First-principles data

formula, symmetry, functional, net spin moment [μB per atom]
Ce5Si3, I4/mcm, r2SCAN, 0.9
BaS2, C2/c, rev-vdW-DF2, 0.0